DyMoC$_2$ (Pnma, orthorhombic) by r2SCAN (remark: 4f moments left out) → magnetization M 0.0 μB per atom
Ba5Nb4O15 (P-3m1) by HSEsol → static relative permittivity 57 [experiment: static permittivity 40 (ceramic, at microwave frequencies)]
ZnIn2SnP4 (I-4), temperature: 600, bands: hse06, carriers: electrons, doping: 19 by derived from AMSET without the carriers' screening of phonons (r²SCAN's bands fitted to HSE06's, with spin-orbit coupling), and from the phonons' Boltzmann equation (r²SCAN+rVV10) → ZT_max (n-type, T = 600 K, κ$_{ph}$ scaled from 300 K) 0.0443
TlLuS2 (R-3m) by r²SCAN+rVV10 → atomic volume 25 Å³/atom
Zr$_3$GeO$_8$ (I-42m, tetragonal) by r²SCAN, without spin-orbit coupling, over all directions → electron effective mass 1.52 mₑ
HgPb$_2$Sb$_2$ (R-3m, rhombohedral) by vdW-DF3-opt2 → mass density 9.36 g/cc, ΔE vs. competing phases 82 meV per atom, DOS at E$_F$ 0.46 per eV per atom
ZrTaO$_4$ (10-1) surface (P2$_1$/c, monoclinic) by r²SCAN+rVV10 → surface energy γ 1.2 J m⁻²
WO$_3$ (P2$_1$/c, monoclinic) by r²SCANh (remark: without LO-TO splitting) → highest-frequency Γ mode without LO–TO splitting 1095 cm^-1